{"formula": "Pt₄FeTm", "sg": "No. 216", "xc": "r2SCAN", "remark": "4f moments left out", "magnetic moment per atom [μB/atom]": 0.00}
{"formula": "Mn6Fe", "sg": "I4/mmm", "xc": "r2SCAN", "atomic volume [Å3/atom]": 14.0}
{"formula": "GaNbRh₂", "sg": "No. 139", "xc": "PBEsol", "bulk modulus [GPa]": 236}
{"formula": "ScLaSr₃N₄", "sg": "No. 14", "xc": "r2SCAN", "magnetic moment per atom [μB/atom]": 0.00}
{"formula": "Mo₂Cu₂S₅", "sg": "No. 149", "xc": "r2SCAN+rVV10", "computed band-gap energy [eV]": 0.00}
{"formula": "Fe₃ZrSi₂", "sg": "No. 191", "xc": "r2SCAN", "spin-spiral energy gain over the lowest collinear state [meV per magnetic atom]": 0.0, "spin rotation per unit length along the spiral propagation direction [° per nm]": 0, "canting angle from collinear alignment of the spin spiral's closest spins that rotate relative to each other [degrees]": 0.00, "share of the cost of twisting the spins removed by exchange frustration [%]": 35}
{"formula": "RhFeO₃", "sg": "No. 194", "xc": "PBE0", "computed minimum direct band gap [eV]": 3.06, "ρ [g cm⁻³]": 6.51, "ΔE vs. competing phases [meV per atom]": -5}
{"formula": "AlPO4", "sg": "I41", "case": "(211) surface", "xc": "r2SCAN", "remark": "may be polar", "γ_surf [J/m²]": 0.67}